Simulation summary

cubic boron monoarsenide, Sr substituting for B by r2SCAN → net atomic charge of Sr from Bader analysis, defect charge state +1 1.21 e, net atomic charge of Sr from Bader analysis, defect charge state 0 1.22 e, net atomic charge of Sr from Bader analysis, defect charge state -1 1.22 e
amorphous HfO2 on amorphous InGaZn4O7, added F atom (bonded to 1 Hf at 2.11 Å and 1 Zn at 2.17 Å with an angle of 129°; 0.5 Å into the amorphous InGaZn4O7 from the interface) at an O vacancy with added 2 F (charge 0; 1.3 Å into the amorphous InGaZn4O7 from the interface) in a stack by r²SCAN ΔSCF on HSE06 geometries (remark: atoms' shifts narrowly missed their lab check; one small model of the interface) → XPS binding energy of F 1s from the valence-band edge of amorphous InGaZn4O7, with single-line calibration to experiment 683.38 eV
aluminium nitride, complex formed by Li substituting for Al and Ga substituting for Al, charge -1, spin 1/2, about Cs symmetry, nucleus: N with 2 Al at 1.88 Å, 1 Ga at 1.93 Å and 1 Li at 2.36 Å, with the most spin by HSE06 → atomic p spin population ρp (PAW sphere) 0.494 electrons
m-hafnium(IV) oxide, complex formed by S substituting for O and Lu substituting for Hf, charge +3, at a 3-fold site of O, C1 symmetry by PBEsol at r²SCAN's lattice → mean S–O distance (defect S to 2 O neighbours) 1.600 Å